First-principles data

Within r²SCAN+rVV10, one Kr atom in glassy SnO2 (at rest in the lowest-energy site of one cell, centered 2.69 Å from the nearest atom of the pristine glass, shortest contact Kr–O 2.83 Å) (remark: a learned potential made the glass) is found to have a Bader charge of Kr of 0.01 e, a largest displacement of an atom of the glass of 0.16 Å and a strain energy of the glass of 0.15 eV.